C (space group #227), Al-vacancy complex (AlC–VC), net spin moment: 1 μB for charge -2, 0 μB for charge -3 by r2SCAN (remark: an unsure charge correction; from an extrapolated curve; such values missed their lab check) → E(q = -2, Req of q = -3) − E(q = -2, Req of q = -2) 0.03 eV, dimensionless Huang–Rhys coupling constant S for the defect relaxing in charge state -2 from its charge -3 geometry 0.31